Formula & Space group & System & Method & Remark & Result \\
\hline
CeHf3O8 & P-1 & interstitial O & r²SCAN with HSE06 band edges & - & N$_{unpaired}$ (q = +2) 0.00; N$_{unpaired}$ (q = +1) 1; N$_{unpaired}$ (q = 0) 0.00; N$_{unpaired}$ (q = -2) 0.00 \\
CaGa$_{2}$As$_{2}$ & R-3m & substitutional Ge impurity at the As site & r²SCAN with HSE06 band edges & Its formation energy is below zero at every Fermi level, so either the crystal takes up this defect in bulk, or a competing phase that would limit it isn't listed & ε(-1/0) − E$_{v}$ 0.01 eV; E$_{c}$ − ε(-1/0) 0.39 eV \\
BiMg$_{2}$VO$_{6}$ & Cmcm & (010) slab, terminated by 2 O over V, from the bulk band edges & r2SCAN & - & conduction band minimum below the vacuum level 4.87 eV \\
Ba$_{0.257}$Pb$_{0.743}$Te & Fm-3m & randomly mixed alloy & r²SCAN+rVV10 & - & formation enthalpy -0.88 eV/atom \\
Cs$_{3}$AsS$_{4}$ (cesium tetrathioarsenate) & Pnma & As on the S site, Wyckoff 8d, x = 0.17, y = 0.59, z = 0.96, optimal growth conditions for forming this defect & r²SCAN+rVV10 with HSE06 band edges & - & ΔE$_{f}$(q = +2) with the Fermi energy at the VBM -0.06 eV; ΔE$_{f}$(q = +1) with the Fermi energy at the VBM 0.13 eV; ΔE$_{f}$(q = 0) with the Fermi energy at the VBM 1.39 eV; ΔE$_{f}$(q = -1) with the Fermi energy at the VBM 3.58 eV \\
AgAlTe2 & I-42d & (101) surface, ending in Te over Al, from the bulk band edges & r²SCAN+rVV10 & - & conduction band minimum below the vacuum level 3.71 eV \\
BaSbO$_{2}$F & Cmcm & F vacancy defect & r²SCAN with HSE06 band edges & further charges may be stable & N$_{unpaired}$ (q = +1) 0.00; N$_{unpaired}$ (q = 0) 1 \\
In$_{3}$AlO$_{6}$ & R-3 & self-trapped hole (STH) & r2SCAN & - & self-trapping energy 0.36 eV; energy level above the valence band maximum 1.03 eV; energy cost of the lattice distortion 0.67 eV \\
Sr5Ge2N6 & C2/c & (001) surface, ending in Sr over N & r2SCAN & - & displacement of surface strontium atoms away from the middle of the slab -0.24 Å \\
ZrTeS4 & C2/m & - & HSE06 & - & theoretical electronic band gap of a single layer 1.79 eV \\
K$_{2}$ThSeS$_{2}$ & C2/m & S vacancy defect, growth conditions giving the lowest defect formation energy & r²SCAN+rVV10 with HSE06 band edges & further charges may be stable & defect formation enthalpy with the Fermi energy at midgap 0.31 eV \\
Cu$_{2}$O (red copper oxide) & Imma & (101) slab, terminated by half a plane of Cu over Cu$_{3}$O$_{2}$ & r2SCAN & - & displacement of surface copper atoms away from the middle of the slab -1.15 Å \\